formula, symmetry, system, theory, V/N [Å^3/atom]
triclinic ordered AlTe0.75Se0.25At, No. 1, at 2 GPa, rVV10, 33